{"compound": "near-interface Si-O bond in HfO2/SiO2 on Si0.75Ge0.25(001) strained to the Si lattice", "system": "0.5 Å into the amorphous SiO2 from interface 1, the upper (001) face of Si0.75Ge0.25 against SiO2, total charge 0, reaction: Si-O + HCl → Si-Cl + H-O", "method": "r²SCAN+rVV10", "remark": "one path at one site in one model; not checked against measurements", "initial-state energy relative to the isolated neutral site and gas-phase HCl [eV]": 0.25, "transition-state energy relative to the isolated neutral site and gas-phase HCl [eV]": 0.96, "energy of the final state with respect to the neutral site plus free HCl [eV]": 0.30}
{"compound": "a regular Al-Sn bond near the interface of amorphous Al2O3 on SnO(001)", "system": "0.7 Å into the SnO from interface 1, total charge 0, reaction: Al-Sn + HCl → Al-Cl + H-Sn", "method": "HSE06+D3(BJ)", "remark": "one path at one site in one model; not checked against measurements", "initial-state energy relative to the isolated neutral site and gas-phase HCl [eV]": -0.22, "transition-state energy relative to the isolated neutral site and gas-phase HCl [eV]": 0.95, "energy of the final state with respect to the neutral site plus free HCl [eV]": 0.13}